Simulation summary

parallel CdI2-type ZnCl2-on-HfS2 bilayer, AbC AbC stacked (atomic planes listed from the bottom, A/B/C for anions, layers strained to share one in-plane unit cell) was studied in LDA (remark: not checked against measurements), where its valence band maximum with respect to the top-surface vacuum level equals -6.193 eV and its CBM energy referenced to the top-surface vacuum level equals -5.391 eV.
a bilayer of GaSe-type Ga2SSe (Se-Ga-Ga-S from the bottom) on PtSe2 in AbC BaaB stacking (atomic planes listed from the bottom, A/B/C for anions, layers strained to share one in-plane unit cell) was studied in LDA (remark: not checked against measurements), where its valence band maximum with respect to the top-surface vacuum level equals -5.637 eV and its CBM energy referenced to the top-surface vacuum level equals -4.589 eV.
a ZrSSe (S-Zr-Se from the bottom) on PtSe2 bilayer in AbC BcA stacking (atomic planes listed from the bottom, A/B/C for anions, layers strained to share one in-plane unit cell) was studied in HSE06 on r2SCAN+rVV10 geometries (remark: not checked against measurements), where its VBM at Γ relative to the vacuum level above equals -6.221 eV, its VBM weight on layer 1 from the bottom equals 97 %, its VBM weight on layer 2 from the bottom equals 3 %, its conduction band edge at M with respect to the vacuum level above the slab equals -5.048 eV, its fraction of the CBM probability density in layer 1 from the bottom equals 1 % and its fraction of the CBM probability density in layer 2 from the bottom equals 99 %.
Within rev-vdW-DF2 with spin-orbit coupling, an antiparallel heterostructure with CdI2-type ZnBr2 as the upper layer and PtSe2 as the lower layer, AbC AcB stacked (atomic planes listed from the bottom, A/B/C for anions, layers strained to share one in-plane unit cell) (remark: not checked against measurements) is found to have a VBM at Γ relative to the vacuum level above of -5.460 eV, a VBM weight on layer 1 from the bottom of 100 %, a VBM weight on layer 2 from the bottom of 0.00 %, a lowest conduction-band energy referred to the vacuum above (at 0.44 of the way from the zone centre to M) of -4.312 eV, a fraction of the CBM probability density in layer 1 from the bottom of 97 % and a fraction of the CBM probability density in layer 2 from the bottom of 3 %.
Within rev-vdW-DF2, a bilayer of GaSe-type Ga2SSe (S-Ga-Ga-Se from the bottom) on HfS2 in AbC AccA stacking (sites lettered from the bottom, anions in capitals, strained to a common lattice) (remark: not checked against measurements) is found to have a valence band maximum with respect to the top-surface vacuum level of -6.017 eV and a CBM energy referenced to the top-surface vacuum level of -5.048 eV.
Within optB86b-vdW, a stack of 5 MoSe2 monolayers arranged as AbA BcB AbA CaC AbA (stacking order: bottom → top, anions: uppercase) (remark: not checked against measurements) is found to have a valence band maximum with respect to the top-surface vacuum level of -5.177 eV and a CBM energy referenced to the top-surface vacuum level of -4.256 eV.
Within optB86b-vdW, PtSSe (Se-Pt-S upward) on PtS2, AbC AcB stacked heterobilayer (atomic planes listed from the bottom, A/B/C for anions, layers strained to share one in-plane unit cell) (remark: not checked against measurements) is found to have a valence band maximum with respect to the top-surface vacuum level of -6.244 eV and a CBM energy referenced to the top-surface vacuum level of -5.284 eV.
PtSSe (S-Pt-Se upward) on SnS2, AbC BaC stacked heterobilayer (atomic planes listed from the bottom, A/B/C for anions, layers strained to share one in-plane unit cell) was studied in HSE06 on r2SCAN+rVV10 geometries (remark: not checked against measurements), where its valence band edge vs. the vacuum level above the top surface (at 0.31 of the way along Γ→K) equals -5.993 eV, its VBM weight on layer 1 from the bottom equals 13 %, its VBM weight on layer 2 from the bottom equals 87 %, its conduction band edge at M with respect to the vacuum level above the slab equals -4.331 eV, its fraction of the CBM probability density in layer 1 from the bottom equals 97 % and its fraction of the CBM probability density in layer 2 from the bottom equals 3 %.
Within r²SCAN, a one-layer CuInP2Se6 sheet adopting the CuInP2S6 structure (-1% in-plane biaxial strain, relaxation started from the polar phase, upward polarization) (remark: not checked against measurements) is found to have a valence band maximum with respect to the top-surface vacuum level of -5.548 eV and a CBM energy referenced to the top-surface vacuum level of -4.083 eV.
a bilayer of SnSSe (Se-Sn-S from the bottom) on SnSSe (S-Sn-Se from the bottom) in AbC BcA stacking (sites lettered from the bottom, anions in capitals) was studied in optB86b-vdW (remark: not checked against measurements), where its valence band maximum with respect to the top-surface vacuum level equals -6.409 eV and its CBM energy referenced to the top-surface vacuum level equals -5.825 eV.
Within rev-vdW-DF2 with spin-orbit coupling, a bilayer of WSiGeN4 (N-Ge-N-W-N-Si-N from the bottom) on MoSi2N4 in AbBcBbA CbBaBbC stacking (sites lettered from the bottom, anions in capitals, strained to a common lattice) (remark: not checked against measurements) is found to have a VBM at Γ relative to the vacuum level above of -4.954 eV, a VBM weight on layer 1 from the bottom of 96 %, a VBM weight on layer 2 from the bottom of 4 %, a CB edge position (K point) vs. top vacuum level of -3.439 eV, a fraction of the CBM probability density in layer 1 from the bottom of 0.00 % and a fraction of the CBM probability density in layer 2 from the bottom of 100 %.
Within PBEsol with spin-orbit coupling, an NbOI2-type monolayer of TaOClBr (Cl and Br on alternate bridges, with the metals paired across Cl) (relaxed from a polar start) (remark: not checked against measurements; it has no polar well) is found to have a S-point valence band edge referenced to the upper vacuum level of -5.578 eV and a CB edge position (Y point) vs. top vacuum level of -4.778 eV.
Within r2SCAN+rVV10, a 5-layer stack of InSe in AbbA CaaC BccB CaaC AbbA stacking (stacking order: bottom → top, anions: uppercase) (remark: not checked against measurements) is found to have a valence band edge vs. the vacuum level above the top surface (at 0.07 of the way along Γ→K) of -5.670 eV, a VBM weight on layer 1 from the bottom of 10 %, a VBM weight on layer 2 from the bottom of 24 %, a VBM weight on layer 3 from the bottom of 32 %, a VBM weight on layer 4 from the bottom of 24 % and a VBM weight on layer 5 from the bottom of 10 %.
Within rev-vdW-DF2 with spin-orbit coupling, ZrSSe on HfSe2 with the S plane at the interface (S-Zr-Se upward), AbC AbC stacking (atomic planes listed from the bottom, A/B/C for anions, layers strained to share one in-plane unit cell) (remark: not checked against measurements; rough, as the gap is nearly or fully closed) is found to have a VBM at Γ relative to the vacuum level above of -5.507 eV, a VBM weight on layer 1 from the bottom of 99 %, a VBM weight on layer 2 from the bottom of 1 %, a conduction band edge at M with respect to the vacuum level above the slab of -5.382 eV, a fraction of the CBM probability density in layer 1 from the bottom of 11 % and a fraction of the CBM probability density in layer 2 from the bottom of 89 %.
monolayer ZrS2 on a polar monolayer of α-In2Se3-type In2Te3 (2×2 on √3×√3 cells, rotated by 30°, the polar layer strained to fit, the polar layer's dipole towards ZrS2, which lies on its fourfold side) was studied in rev-vdW-DF2 with spin-orbit coupling (remark: not checked against measurements; rough, as the gap is nearly or fully closed), where its valence band maximum relative to the vacuum above (at 0.27 of the way from Γ to K in the supercell's folded zone) equals -5.418 eV, its VBM weight on layer 1 from the bottom equals 5 %, its VBM weight on layer 2 from the bottom equals 95 %, its E_CBM at the supercell Γ point with the upper vacuum level set to zero equals -5.525 eV, its fraction of the CBM probability density in layer 1 from the bottom equals 91 % and its fraction of the CBM probability density in layer 2 from the bottom equals 9 %.
Within optB86b-vdW, a parallel-aligned GaS homobilayer with AbbA-BccB stacking order (biaxial strain ε = +4%, site order: bottom to top, uppercase = anion) (remark: not checked against measurements) is found to have a valence band maximum with respect to the top-surface vacuum level of -5.952 eV and a CBM energy referenced to the top-surface vacuum level of -4.700 eV.